Computed values

r²SCAN predicts that Co substitution for W at the (112)[11̄0] symmetric tilt GB in C11b-type WSi₂ (Γ = 1/0.82 atoms/nm²) (remark: not checked against measurements) has a Rice-Wang change in work of separation per solute atom, solute at its most stable site on either fracture surface (negative if embrittling) of -1.30 eV, a segregation-induced change in ideal work of fracture per unit area, solute at its most stable site on either fracture surface of -0.25 J m-2 and a surface segregation energy from a substitutional site in bulk WSi₂, solute at its most stable site on either fracture surface (negative if bound) of -1.83 eV.
r²SCAN+rVV10 with HSE06 band edges predicts that W_Al in GaAlSb₂ (#115) (atomically ordered alloy) (remark: spin-orbit coupling matters here, and is left out; less sure for a partly filled d or f shell) has a charge-state transition level (1+/0) referenced to the VBM of 0.65 eV and a donor ionization energy (1+/0) of 0.44 eV.
r²SCAN on HSE06 geometries predicts that the (Ta_Hf–Ba_Hf) defect complex in m-HfO₂ (charge 0, spin 1/2, about C1 symmetry, nucleus: Ta with 7 O at 1.85 to 2.24 Å, part of the defect, 4.68 Å from the atom with the most spin) (remark: transition-metal guests' couplings missed their lab check; this charge is never the stable one; the isotropic part lacks core polarization; in a test radical the isotropic part was over 25% off the all-electron value) has a ¹⁸¹Ta anisotropic hyperfine parameter b (A∥ = a + 2b) of 0.09 MHz.
HSE predicts that Pb on Be's site in wurtzite BeO (P63mc) (with the pure elements as reservoirs) (remark: not checked against measurements) has a formation energy with the Fermi level at midgap of 10.43 eV, a ground-state defect charge for EF − EV = Eg/2 of 0.00 e, a defect formation energy at the valence band maximum (q = +2) of 3.89 eV, a defect formation energy at the valence band maximum (q = +1) of 6.77 eV, a defect formation energy at the valence band maximum (q = 0) of 10.43 eV and a defect formation energy at the valence band maximum (q = -1) of 18.32 eV.
HSE gives an interfacial N dangling bond backed by two Si and one Ga, with H added, in Si₃N₄ on the polar faces of GaN (1.3 Å into amorphous Si₃N₄ from interface 1 (Ga face, (0001), of GaN)) (remark: one site in one model; shallow levels aren't counted; a lower structure may be missing; a form with H as a separate proton is probably lower) a charge state stable throughout the band gap of GaN of 0.00 e.
HSE predicts that the (Hᵢ–v_Si) defect complex in zinc-blende SiGe (chemically ordered alloy, total spin moment of 0 μ_B in the +1 charge state and 1 μ_B in the 0 charge state) (remark: such values missed their lab check) has a FWHM at 0 K of the luminescence from electron capture by a centre of charge +1 of 0.10 eV.
r²SCAN gives a Ga atom (bonded to 4 O; 3.76 Å from the defect) at an O vacancy (charge 0; the missing O was bonded to 3 Ga; nearest metals Ga at 1.6 Å, Ga at 1.6 Å, Ga at 2.7 Å, Ga at 3.1 Å and Ga at 3.6 Å) in Ga₂O₃ (amorphous) (remark: not checked against measurements; a learned potential made the glass; with the core hole its sign may differ) an initial-state gallium 1s core-electron binding energy minus its mean value in the film without defects of -0.42 eV and a defect-induced initial-state shift in the Ga 1s binding energy of the same atom of -0.15 eV.
optB88-vdW on rev-vdW-DF2 geometries predicts that an ordered monolayer of the amine C12H27N (R-NH2 → RNH2*, R = dodecyl) on bare tetragonal SrTiO3(001), SrO-ended (packing density 3.3 molecules/nm², 1 per supercell) (remark: not checked against measurements) has an energy change per molecule on reaction of the gas with the uncoated surface (negative if energy is released) of -2.10 eV.